Simulation summary

* Sn3TaS5Se3 (Pm): SOGGA D(E) averaged from about 0.4 eV below to about 0.4 eV above E_F 0.173 states/eV per atom
* V6CN5 (P-3m1): HSE D(E) averaged from about 0.4 eV below to about 0.4 eV above E_F 0.446 states/eV per atom
* ScAgGa (Cmcm): LDA D(E) averaged from about 0.4 eV below to about 0.4 eV above E_F 0.703 states/eV per atom
* PdBi2 (C2/m): GGA-PBEsol D(E) averaged from about 0.4 eV below to about 0.4 eV above E_F 0.406 states/eV per atom
* Ru2LaP2 (Fmmm): r²SCAN D(E) averaged from about 0.4 eV below to about 0.4 eV above E_F 0.480 states/eV per atom, Γ-point frequency of the computational cell's topmost phonon branch 396.5 cm-1
* Ga2Sb4N3As3 (Pmm2), using the Ga2Al4N3As3 cell parameters: GGA-PBEsol D(E) averaged from about 0.4 eV below to about 0.4 eV above E_F 0.345 states/eV per atom
* TiRhAg2Al8 (P422): PBEsol+SOC D(E) averaged from about 0.4 eV below to about 0.4 eV above E_F 0.459 states/eV per atom
* ZrCu2Si2 (Fmmm): TM D(E) averaged from about 0.4 eV below to about 0.4 eV above E_F 0.248 states/eV per atom